Crystal  Case  Method  Remark  Potential step ΔV (upper minus lower vacuum) [mV]  Rigid-layer shear mode frequency [1/cm]  Interlayer breathing frequency ωLB in the rigid-layer model [1/cm]
bilayer of GaSe-type Ga2SSe (S-Ga-Ga-Se from the bottom) in AbbA CbbC stacking  site order: bottom to top, uppercase = anion  optB86b-vdW  not checked against measurements  494.0  14.9  26.1